Simulation summary

At the MEAM (force field) level, MnCo (Pm-3m) (+3% uniaxial strain along [001]) shows a strain-induced change in total energy of -0.106 meV atom⁻¹ and a uniaxial normal stress (compression negative) of -0.267 GPa.
According to r2SCAN-L, Pd2CuPb (Pmmn) (remark: doubtful: it includes the strain energy of another functional's geometry) has an E$_{f}$ of -0.14 eV atom⁻¹.
At the r2SCAN level, Cd$_{2}$Mn$_{2}$SSe$_{3}$ (P1, no. 1) (under uniaxial strain of +2.4% in the [001] direction, other dimensions fixed) shows a calculated VBM–CBM gap of 1.68 eV.
At the GAM level, Ti$_{3}$Ni$_{4}$ (I4/mmm, no. 139) (with the lattice vectors of Ti$_{3}$Pd$_{4}$) shows a near-Fermi-level density of states (DOS, window half-width ≈ 0.2 eV) of 1.499 states/eV per atom.
According to LAK, LiNi$_{5}$ (R32, no. 155) has a near-Fermi-level density of states (DOS, window half-width ≈ 0.2 eV) of 0.855 states/eV per atom, an electron spin polarization in an energy window around E$_{F}$ of -71.32 % and a maximum local spin moment of 0.769 μB.
At the LDA level, CsCl-type AgSc shows a near-Fermi-level density of states (DOS, window half-width ≈ 0.2 eV) of 0.874 states/eV per atom and a mean magnitude of the group velocity on the Fermi surface of 4.304 10⁵ m/s.
At the r2SCAN level, the thallium barium platinum oxide Tl₂BaPtO₄ (I-4m2, no. 119) (remark: doubtful: a missing or small moment may come from starting with too little spin, or none) shows a near-Fermi-level density of states (DOS, window half-width ≈ 0.2 eV) of 1.165 states/eV per atom.
At the PBEsol level, In$_{2}$SnCl$_{4}$ (C2/m, no. 12) (remark: doubtful) shows a static dielectric constant κ of 33.0.